{"formula": "BN", "sg": "F-43m", "case": "interstitial Al, charge +3", "xc": "PBEsol", "dNN(Al–N) [Å]": 1.74, "spring constant for stretching between aluminum and the closest nitrogen atom [eV/Å²]": 24.3, "Al–N distance (2nd to 4th nearest N atoms) [Å]": 1.75, "Al–N stretching force constant for the 2nd to 4th nearest N atoms [eV/Å²]": 21.6}